DFT results

r²SCAN run on MoO₄P [Cmcm] finished: formation energy = -2.1 eV/atom
HSEsol run on ordered AlAs₀.₂₅P₀.₇₅ [I4̄2m] finished: formation energy = -0.7 eV/atom
r²SCAN run on InNaSn₃ [P2/m] finished: formation energy = -0.1 eV/atom
r2SCAN+rVV10 run on CuF₂H₂MgO₂ [Fdd2] finished: formation energy = -2.0 eV/atom
r²SCAN run on Fe₆GdSn₆ [P6/mmm] finished: formation energy = -0.1 eV/atom
r2SCAN+rVV10 run on NaLiPb2F6 [P3] finished: formation energy = -2.7 eV/atom
r2SCAN+U run on NiO₆PoSr₂ [Fm3̄m] finished: formation energy = -2.0 eV/atom
r²SCAN run on O₂V [P4/nmm] finished: formation energy = -2.5 eV/atom [experimental value: O2V (alpha, monoclinic, P21/c): formation enthalpy -717.6 kJ/mol (298 K)]